Calculated properties

Within r2SCAN meta-GGA, interstitial C in rutile MgF2 (space group P42/mnm) (remark: the guest may have taken a host atom's site) is found to have a Bader charge on C for defect charge state q = -3 of -2.28 e.
Within r2SCAN meta-GGA, substitutional C on the F site (C(F)) in alpha-aluminium fluoride (space group R-3c) is found to have a Bader charge on C for defect charge state q = +3 of 1.34 e, a Bader charge on C for defect charge state q = +2 of 0.58 e, a Bader charge on C for defect charge state q = +1 of -0.14 e, a Bader charge on C for defect charge state q = 0 of -0.80 e, a Bader charge on C for defect charge state q = -1 of -1.51 e and a Bader charge on C for defect charge state q = -2 of -2.24 e.